Computed values

## monoclinic ZnY₄PTe₂ [P2/m, No. 10]
r2SCAN+rVV10 results
field gradient Vzz (Zn): -4.51 ×10²¹ V/m²
field gradient's asymmetry (Zn): 0.55
quadrupole coupling size (Zn): 13.3 MHz
highest NQR line (Zn): 3.79 MHz
field gradient Vzz (P): 0.47 ×10²¹ V/m²
field gradient's asymmetry (P): 0.22

## MnGeS4 [C2/m]
r2SCAN+rVV10 results
hole density of states mass: 2.9 m_e
effective density of valence states at 300 K: 1.2e+20 per cm³
distance to the next valence band of its spin: 0.08 eV

## monoclinic AlCdCuTe₃ [Cm, No. 8]
r2SCAN+rVV10 results
volume: 29.4 Å³/atom

## cubic CoFe₄Nb [F-43m, No. 216]
DFT-r2SCAN results
electrons per atom (filled shells, Nb 4d): 4.4
band centre from the Fermi level (filled shells, Nb 4d): -2.77 eV
electrons per atom (filled shells, Fe 3d): 6.8
band centre from the Fermi level (filled shells, Fe 3d): -2.58 eV
electrons per atom (filled shells, Co 3d): 7.7
band centre from the Fermi level (filled shells, Co 3d): -2.59 eV

## monoclinic ZnCu₃Y₃ [C2/m, No. 12]
DFT-r2SCAN results
field gradient Vzz (Zn): 3.92 ×10²¹ V/m²
field gradient's asymmetry (Zn): 0.44
quadrupole coupling size (Zn): 11.6 MHz
highest NQR line (Zn): 3.36 MHz

## monoclinic NpK₂GeTe₄ [P2/m, No. 10]
r2SCAN+rVV10 results
mean Bader basin volume (K): 22.6 Å³
mean Bader basin volume (Np): 22.5 Å³
mean Bader basin volume (Ge): 20.8 Å³
mean Bader basin volume (Te): 46.8 Å³

## orthorhombic MgCa₅ [Cmmm, No. 65]
DFT-r2SCAN results
states at the Fermi level per eV per atom of its element (Ca 3d): 0.87

## tetragonal CuPt₅Ni₂Y₂ [P4/mbm, No. 127]
DFT-r2SCAN results
plasma frequency: 2.92 eV
rms Fermi velocity: 3.23 ×10⁵ m/s
resistivity times mean free path: 20.5 ×10⁻¹⁶ Ω m²
lowest plasma frequency: 2.74 eV
highest plasma frequency: 3.23 eV
resistivity times mean free path along best axis: 17.1 ×10⁻¹⁶ Ω m²